Computed values

When Os migration by the interstitial mechanism in TaN (space group P-62m) is calculated with optB86b-vdW on r²SCAN geometries (remark: not checked against measurements; may not be converged with the cell's size), the formation energy of the highest transition state for Os migration, referenced to bulk Os is 11.12 eV.

When Ag migration by the interstitial mechanism in ZrB2 (space group P6/mmm) is calculated with PBEsol on r²SCAN geometries (remark: not checked against measurements; may not be converged with the cell's size; a lower path may be missing), the formation energy of the highest transition state for Ag migration, referenced to bulk Ag is 13.36 eV.

When interstitial Ir diffusion in Ti (space group P6₃/mmc) is calculated with optB86b-vdW on r²SCAN geometries (remark: not checked against measurements), the formation energy of the highest transition state for Ir migration, referenced to bulk Ir is 0.59 eV.

When interstitial Os diffusion in MoSi₂ (space group I4/mmm) is calculated with r2SCAN (remark: not checked against measurements; may not be converged with the cell's size), the formation energy of the highest transition state for Os migration, referenced to bulk Os is 8.62 eV.